DFT results

With GGA-PBEsol, we obtain for Y3In2Al2GaN8 (#8) a highest Gamma-point phonon wavenumber of the calculated cell of 638.9 cm-1.
Calculations on SrCaTiMnO6 (Pmmm) with SevenNet-l3i5+D3(BJ) (machine-learned potential) yield a highest Gamma-point phonon wavenumber of the calculated cell of 762.7 cm-1.
Calculations on MoO3 (#129) with GGA-PBE yield a highest Gamma-point phonon wavenumber of the calculated cell of 959.2 cm-1.
Calculations on ordered ZnSn0.5Ge0.5P2 (#82) with CHGNet 0.3.0 (machine-learned potential) yield a highest Gamma-point phonon wavenumber of the calculated cell of 267.0 cm-1 and a ΔE_mix vs. I-42d ZnSnP2 and I-42d ZnGeP2 of -4.005 meV atom⁻¹.
Calculations on ordered CdSe0.5S0.25Te0.25 (#6) with DFT-LDA yield a highest Gamma-point phonon wavenumber of the calculated cell of 269.9 cm-1.
Calculations on rock-salt CsH (#225) with GGA-PBEsol yield a highest Gamma-point phonon wavenumber of the calculated cell of 488.8 cm-1.
With r²SCAN, we obtain for Ga2Al2N2AsP (#3) a highest Gamma-point phonon wavenumber of the calculated cell of 546.5 cm-1 and a ΔE_mix vs. P2221 GaAlNAs and P2221 GaAlNP of 4.207 meV atom⁻¹.
Calculations on InAlN2 (P3m1) with GGA-PBEsol yield a highest Gamma-point phonon wavenumber of the calculated cell of 704.6 cm-1.